Computed values

With r²SCAN, we obtain for MnP-type cobalt monophosphide a g(EF) of 0.31 per eV per atom.